DFT results

crystal	case	theory	remark	energy difference from the wurtzite phase, E − E_wurtzite [meV per formula unit]
rock salt AlN with Si on 12.5% of the cation sites and compensating vacancies on 4.17% of the cation sites	stress-free, one quasi-random Al40Si6N48 cell	LDA	the same calculation in r2SCAN+rVV10 missed its lab check	204.0